antipolar Pbca phase of ZrO<sub>2</sub> with Y substituted on 6.25% of the cation sites and 1.56% of the O sites vacant for charge compensation, ε<sub>xx</sub> = ε<sub>yy</sub> = +1% referred to the polar phase's (001) plane, this phase's own lowest-energy orientation, one SQS realization, Zr<sub>30</sub>Y<sub>2</sub>O<sub>63</sub>
functional: r²SCAN+rVV10
mean Y charge state from Bader partitioning, positive for electron loss: 2.24 e
mean Zr charge state from Bader partitioning, positive for electron loss: 2.69 e
mean O charge state from Bader partitioning, positive for electron loss: -1.35 e

polar orthorhombic (Pca21) Hf0.5Zr0.5O2 with Y on 6.25% of the cation sites and compensating vacancies on 1.56% of the O sites, clamped to the polar phase's (111) plane at +3% biaxial strain, in its own lowest orientation, one quasi-random Hf15Zr15Y2O63 cell
functional: r²SCAN+rVV10
mean Y charge state from Bader partitioning, positive for electron loss: 2.25 e
mean Hf charge state from Bader partitioning, positive for electron loss: 2.73 e
mean Zr charge state from Bader partitioning, positive for electron loss: 2.69 e
mean O charge state from Bader partitioning, positive for electron loss: -1.36 e